Calculated properties

Compound, System, Theory, Remark, Result
surface-fluorinated monoclinic ZrO2(-111) (F coverage: 18.0 atoms/nm²), "reaction Zr(CH3COO)4* → Zr vacancy + Zr(CH3COO)4(g) at a top Zr atom (originally bonded to 6 F; already out on the surface, 6.4 Å from its lattice site), on a reconstructed surface, cell area 1.33 nm²", rev-vdW-DF2//r2SCAN+rVV10, "not checked against measurements; includes a rearrangement of the surface; the surface has many rebuilt forms, and lower ones may exist; the surface is metastable, as it has a lower form", etch product desorption energy 3.61 eV
"near-interface V_O, amorphous HfO2 on 1L WSe2", "3-coordinated site (all Hf) in amorphous HfO2, 2.5 Å away from interface 1", TASK, one site in one model; one charge is only metastable; the same calculation in HSE06 missed its lab check, (+1/0) charge transition level above the VBM of monolayer WSe2 1.71 eV
aqueous redox pair [Cu(C3H4N2)3(H2O)2]²⁺ / [Cu(C3H4N2)3]⁺ + 2 H2O, "ligand, in any protonation state: imidazole", r2SCAN-D4/SMD//B3LYP-D4 with no outer waters and a literature proton hydration energy, the same calculation in ωB97M-V/SMD missed its lab check; the method's mean absolute error on like measurements is 0.26 V, E⁰ vs. standard hydrogen electrode 0.17 V
m-ZrO2, "defect pair of a germanium dopant on a zirconium site and an oxygen vacancy (Ge_Zr–V_O), charge +1, spin 1/2, on the O site with 3 Zr at a mean 2.09 Å, about C1 symmetry, nucleus: Ge with 4 O at 1.82 to 2.09 Å, part of the defect and with the most spin", HSE06, this charge is never the stable one; the isotropic part lacks core polarization, isotropic component of the germanium-73 hyperfine tensor -891 MHz; anisotropic ⁷³Ge hyperfine coupling constant b (A∥ = a + 2b) -14.2 MHz